DFT results

compound, symmetry, system, method, computed electronic band gap [eV]
orthorhombic Pb2MgSSe2, Cmc21, same cell size and shape as MgHg2SSe2, HISS, 0.46